Computed values

| formula | space group | case | functional | remark | result |
|---|---|---|---|---|---|
| m-ZrO2 | - | substitutional Cl on the O site adjacent to substitutional Y on the Zr site, charge 0, on the O site with 3 Zr at 2.05 to 2.16 Å, atom: Y with 6 O at 2.17 to 2.35 Å and 1 Cl at 2.69 Å, part of the defect | r2SCAN ΔSCF | such values missed their lab check, which had only other elements | Y 3d core-level binding energy shift relative to substitutional Y on the Zr site in charge state -1 0.48 eV; initial-state contribution to the Y 3d core-level shift relative to substitutional Y on the Zr site in charge state -1 0.54 eV; final-state contribution to the Y 3d core-level shift relative to Y on the Zr site in charge state -1 -0.06 eV |
| ZrHfO4 | Pc | substitutional Sc on the Hf site adjacent to substitutional Y on the Zr site, polar orthorhombic phase, Hf and Zr in alternate (001) planes, charge 0, atom: Y with 7 O at 2.19 to 2.36 Å, part of the defect | PBEsol ΔSCF on r2SCAN geometries | such values missed their lab check, which had only other elements | Y 3d core-level binding energy shift relative to substitutional Y on the Hf site in charge state -1 0.32 eV |